## dried non-crystalline SiO₂ with strained, surface-exposed Si and free OH at an areal density of 1.4 nm⁻², C atom (bonded to 3 H and C) of intact adsorbed EtSH, coverage 0.69 per nm²
r2SCAN+rVV10 results
remark: one small patch, and a learned potential made the glass; the surface is metastable, as it has a lower form; at best metastable, as a reacted form is lower
bonded C–H distance: 1.09 Å
carbon–carbon bond length: 1.51 Å
height relative to the topmost heavy atom of the surface before adsorption: -0.1 Å

## hydroxylated monoclinic HfO2(-111), with 2.3 terminal OH and 2.3 bridging OH per nm², C atom (bonded to H and 2 C; one of 4 alike) of intact adsorbed benzotriazole, coverage 0.76 per nm²
r2SCAN+rVV10 results
bonded C–H distance: 1.08 Å
shortest C–C bond: 1.38 Å
d_max(C–C): 1.40 Å
height relative to the topmost heavy atom of the surface before adsorption: 3.9 Å

## adsorbate-free Ru (0001) facet, C atom (bonded to H, 2 C and Ru, and to 2 Ru of the surface) of intact adsorbed (benzene)(1,3-cyclohexadiene)ruthenium, coverage 0.99 per nm²
r2SCAN+rVV10 results
remark: partly dissociated, with a bond stretched by over 18%; at best metastable, as a reacted form is lower
bonded C–H distance: 1.21 Å
carbon–carbon bond length: 1.47 Å
bonded C–Ru distance: 2.39 Å
shortest C(adsorbate)–Ru(surface) bond length: 2.25 Å
longest adsorbate–surface C–Ru bond: 2.41 Å
height relative to the topmost heavy atom of the surface before adsorption: 1.9 Å